DFT results

Mg2Ga2S5 (space group P-3m1), neutral missing gallium atom (V_Ga), supercell of 36 atoms by r²SCAN+D3(BJ) => calculated largest gap near EF 0.659 eV, calculated gap between the highest occupied and lowest unoccupied levels 0.659 eV
Pt2NiCu3, thin (001)-oriented layer, with a thickness of about 11 Å, orientation given in the ordered crystal's own axes by HSE06 => density of states within about 0.2 eV of the Fermi energy 0.490 states/eV per atom
IrPd3Ge2Si2 (space group Pm), arsenic-on-germanium substitution (As_Ge) (site 2 of 2), x_As = 12.5% by GGA-PBEsol => density of states within about 0.4 eV of the Fermi energy 0.267 states/eV per atom
Au3Ag2Zn2(0 0 1) slab (space group C2/m), 18.9 Å slab by HISS => calculated bandgap 0.00 eV
SnGe4STe2Se2 (space group Pm) by PET-OMat-S (machine-learned potential) => volume 26.8 Å^3/atom
Al2SiSe (space group I-42d) by WC => volume 23.8 Å^3/atom
ordered HgTe0.5S0.5 (space group P1) by GGA-PBEsol => directional harmonic mean hole mass ⟨1/mh*⟩⁻¹ 0.638 m_e, mixing energy relative to HgTe and HgS in the P3221 structure 28.57 meV per atom
LaPtGeSi(1 1 0) slab (space group P21/m), 9.0 Å slab by GGA-PBEsol => surface energy per unit area 1.47 J/m2
W3MoS7Se (space group Pm), freestanding sheet, 2 monolayers by r²SCAN+D3(BJ) => calculated minimum direct band gap 1.583 eV
Ta3Nb2Fe (space group Cmmm) by r²SCAN+rVV10 => net magnetization 0.08 μB/atom
Tl3TeO3F3 (space group R3), Cd substituting for Tl (next to 3 F and 3 O), 1 in 9 by SevenNet-0 (machine-learned potential) => substitutional energy -0.27 eV
Fe2TlS2 (space group I4/mmm), neutral hydrogen in an interstitial position (H_i), 25 atoms per supercell, pure elements as reference by r²SCAN => formation energy 1.08 eV
YB4 (space group P4/mbm), Cl substituting for B (site 2 of 3), 1 in 32 by GGA-PBEsol => density of states within about 0.4 eV of the Fermi energy 0.161 states/eV per atom
wurtzite InN (space group P63mc), Re substituting for In, 1 in 24 by GGA-PBEsol (remark: doubtful: the moment doesn't fit the electron count, so bands are partly filled on this k-mesh) => net magnetic moment of the simulation cell (spin only) 1.507 μ_B, maximum spin magnetic moment on a single atom 0.640 μ_B
Ti3Ru4Al, thin (100)-oriented layer, slab thickness ca. 9 Å, Miller indices {110} referred to the underlying cubic lattice by v2-sregTM => calculated bandgap 0.00 eV
Ti5Nb5Si6 (space group Cm), neutral missing niobium atom (V_Nb) (next to 6 Nb, 5 Si and 4 Ti), supercell of 48 atoms by HSE12 => density of states within about 0.4 eV of the Fermi energy 0.456 states/eV per atom
ordered LaIn0.5Ga0.5(1 1 0) slab (space group P4/mmm), 8.0 Å slab by HSE06 => density of states within about 0.2 eV of the Fermi energy 0.898 states/eV per atom
ZrNi6Sb (space group P4/mmm) by GGA-PBEsol => density of states within about 0.4 eV of the Fermi energy 0.542 states/eV per atom
Mg2FeCo3 (space group R-3m), neutral Co-on-Fe antisite, 24-atom cell by TASK => density of states within about 0.4 eV of the Fermi energy 0.656 states/eV per atom, spin polarization near the Fermi level -54.81 %, net magnetic moment of the simulation cell (spin only) 29.08 μ_B, maximum spin magnetic moment on a single atom 2.913 μ_B
ErMn2Si2 (space group I4/mmm), La substituting for Er, 1 in 5 by GGA-PBEsol => lattice parameter along the a axis 3.867 Å, cell parameter along the c axis 10.23 Å, average distance from the dopant site to its 16 nearest neighbors 3.119 Å, relative change in mean atomic volume 2.084 %
MnFe5Al6 (space group Cmmm) by PBEsol+DMFT => calculated bandgap 0.00 eV
Be2Si2As3P (space group Pm) by rSCAN => me* 0.33 m_e
ScRh6Ga5(0 1 0) slab (space group Cmmm), 6.4 Å slab by GGA-PBEsol => surface energy per unit area 1.73 J/m2
Pt2NiCu9 (space group P-3m1), (0001) surface, 18.8 Å film by r²SCAN+rVV10 => workfunction 5.06 eV